Computed values

Calculations on Ga$_2$NbTi [No. 38] with r2SCAN meta-GGA yield a permittivity at 633 nm (ε1) of 2.8 and a permittivity at 633 nm (ε2) of 19.
With r2SCAN meta-GGA, we obtain for Ti6RuAs2 [P-62m] a permittivity at 633 nm (ε1) of -3.7 and a permittivity at 633 nm (ε2) of 24.